trigonal RbCrSe2 in P-3m1, no. 164, (11-20) surface plane, film thickness 7.6 Å by DFT (PBEsol) → VBM depth below vacuum 3.06 eV